Computed values

Calculations on tungsten-doped Zn2SnO4 (P4122) (W on 3.12% of Zn sites, 7.7 × 10²⁰ W atoms per cm³) (periodic array of neutral dopants, site beside 6 O, at the undoped r2SCAN lattice, site symmetry 2, no spin-orbit coupling) with TASK on r2SCAN geometries (remark: the same calculation in HSE06 missed its lab check) yield a rigid-band blue shift of the absorption edge of the undoped host at the same electron density of 0.881 eV, a rigid-band conductivity effective mass of the pure host at the same free-electron density of 0.416 m₀ and an unscreened plasmon energy of the undoped host at matched electron density in the rigid-band approximation (RBA) of 1.60 eV.
Calculations on ZnTe (F-43m) with As on 6.25% of the Te sites (1.1×10²¹ cm⁻³) (periodic array of neutral dopants, at the undoped r2SCAN+rVV10 lattice, no spin-orbit coupling) with HSE06 on r2SCAN geometries (remark: this method missed its lab check) yield an increase in the optical gap ΔEg,opt of 0.322 eV, a hole optical effective mass of 0.529 m₀ and a ħω_p of 1.70 eV.
Calculations on orthorhombic Pmc2₁ MgZnO2 with Sb at 1.3×10²¹ cm⁻³ on 6.25% of Zn sites (ordered alloy, periodic array of neutral dopants, at the undoped r2SCAN lattice, site symmetry m, no spin-orbit coupling) with DFT-r2SCAN (remark: the same calculation in HSE06 missed its lab check; another form is close in energy, and other methods may prefer it) yield a rigid-band blue shift of the absorption edge of the undoped host at the same electron density of 1.109 eV, a rigid-band conductivity effective mass of the pure host at the same free-electron density of 0.506 m₀ and an unscreened plasmon energy of the undoped host at matched electron density in the rigid-band approximation (RBA) of 1.90 eV.
Calculations on ZnTe (F-43m) with Br on 3.12% of the Te sites (5.6×10²⁰ cm⁻³) (periodic array of neutral dopants, at the undoped r2SCAN+rVV10 lattice, no spin-orbit coupling) with HSE06 on r2SCAN geometries (remark: this method missed its lab check; the sampled k-points may miss some valleys) yield an absorption-edge blueshift for the pristine host with as many added electrons and a uniform compensating background of 0.664 eV, a Drude effective mass of the pure host with as many conduction electrons on a homogeneous positive background of 0.244 m₀ and an unscreened Drude plasma energy with the dopants replaced by jellium at the same free-electron density of 1.77 eV.